First-principles data

DFT-r2SCAN run on trigonal SnGe2SeTe2 [P3m1], In_Ge (next to 6 Te), site fraction 1/8 (remark: doubtful: it includes the strain energy of another functional's geometry) finished: substitution energy E_sub = -0.42 eV
SevenNet-l3i5 (machine-learned potential) run on tetragonal PbSn2O3 [P4/nmm], In_Sn (site 2 of 2), site fraction 1/8 (remark: doubtful: it includes the strain energy of another functional's geometry) finished: substitution energy E_sub = 0.14 eV
DFT (LDA) run on orthorhombic Nb2WMoSe8 [Pmm2], Cl_Se (site 2 of 4), site fraction 1/16 (remark: doubtful: it includes the strain energy of another functional's geometry) finished: substitution energy E_sub = -1.54 eV
SevenNet-l3i5 (machine-learned potential) run on lithium fluoride, O_F, site fraction 1/27 finished: substitution energy E_sub = 3.94 eV
DFT (LDA) run on orthorhombic Au3TaS2Te2 [Cmm2], Nb_Ta, at a (010) biaxial strain of -0.8% (ordered structure's axes), site fraction 1/4 finished: substitution energy E_sub = -0.20 eV
r²SCAN+rVV10 run on TiVGe4 [F222], Nb substituting for V, 1 in 6 (remark: doubtful: it includes the strain energy of another functional's geometry) finished: substitution energy E_sub = -0.63 eV
MACE-MPA-0 (machine-learned potential) run on hexagonal lanthanum(III) chloride, Br_Cl, site fraction 1/18 finished: substitution energy E_sub = 0.51 eV
MACE-MPA-0 (machine-learned potential) run on orthorhombic TiGeSi [F222], As_Si, site fraction 1/12 finished: substitution energy E_sub = -0.02 eV